Computed values

Calculations on a Si dangling bond (backed by one Ge, one O and one Si) near the interface of HfO2/SiO2 on Si0.75Ge0.25(001) strained to Si (0.6 Å into the Si0.75Ge0.25 from interface 1, the upper (001) face of Si0.75Ge0.25 against SiO2, total charge 0, reaction: Si-H + NH3 → Si-NH2 + H2) with DFT-HSE06 (remark: one path at one site in one model; the molecule starts bonded to another atom; an end point may not be fully relaxed; not checked against measurements) yield an energy of the initial state with respect to a lone neutral passivated site and a free NH$_{3}$ molecule of -1.70 eV.